DFT results

formula & space group & case & functional & remark & result \\
\hline
monoclinic O2Zr & - & complex of Sc incorporated on the Zr sublattice and a H interstitial, charge +1, spin 1/2, about C1 symmetry, nucleus: O with 2 Zr at 2.18 to 2.21 Å and 1 Sc at 2.27 Å, with the most spin & r2SCAN on HSE06 geometries & a lower, rearranged state exists; in a test radical the isotropic part was over 25% off the all-electron value & ¹⁷O isotropic hyperfine coupling constant -82.1 MHz; ¹⁷O dipolar hyperfine coupling T (A∥ = a_iso + 2T) -105 MHz \\
sapphire (Al2O3) & - & complex of Ge incorporated on the Al sublattice and Y incorporated on the Al sublattice, charge 0, spin 1/2, about C3 symmetry, nucleus: O with 3 Al at 1.84 to 1.96 Å and 1 Ge at 1.98 Å, 1.98 Å from the atom with the most spin, mean of 3 alike & r2SCAN on HSE06 geometries & this charge is never the stable one; in a test radical the isotropic part was over 25% off the all-electron value & ¹⁷O isotropic hyperfine coupling constant -132 MHz; ¹⁷O dipolar hyperfine coupling T (A∥ = a_iso + 2T) -18.8 MHz \\
HfZrO4 & Pc & W on Hf's site next to a vacancy of Hf, polar orthorhombic phase, Hf and Zr in alternate (001) planes, charge -3, spin 1/2, about C1 symmetry, nucleus: O with 1 W at 1.82 Å and 1 Zr at 2.13 Å, 1.82 Å from the atom with the most spin & DD-PBE0 on HSE06 geometries & - & ¹⁷O isotropic hyperfine coupling constant -0.52 MHz; ¹⁷O dipolar hyperfine coupling T (A∥ = a_iso + 2T) -12.8 MHz; ¹⁷O quadrupole coupling constant 3.14 MHz; integrated spin magnetization in the atom's Voronoi volume 0.067 electrons \\
MgO & Fm-3m & Rh on Mg's site, charge +2, spin 1/2, about D4h symmetry, nucleus: O with 1 Rh at 2.04 Å and 5 Mg at 2.13 to 2.22 Å, 2.04 Å from the atom with the most spin, mean of 2 alike & HSE06 & - & ¹⁷O isotropic hyperfine coupling constant -0.63 MHz; ¹⁷O dipolar hyperfine coupling T (A∥ = a_iso + 2T) 1.01 MHz; ¹⁷O quadrupole coupling constant -6.07 MHz; EFG asymmetry parameter η 0.00; integrated spin magnetization in the atom's Voronoi volume -0.011 electrons; integrated p spin density inside the atomic PAW sphere -0.010 electrons \\
m-HfO2 & - & Ag incorporated on the Hf sublattice, charge -2, spin 1/2, about C1 symmetry, nucleus: O with 3 Hf at 2.08 to 2.20 Å and 1 Ag at 2.13 Å, 2.13 Å from the atom with the most spin & r2SCAN on HSE06 geometries & in a test radical the isotropic part was over 25% off the all-electron value & ¹⁷O isotropic hyperfine coupling constant -39.9 MHz; ¹⁷O dipolar hyperfine coupling T (A∥ = a_iso + 2T) -13.6 MHz \\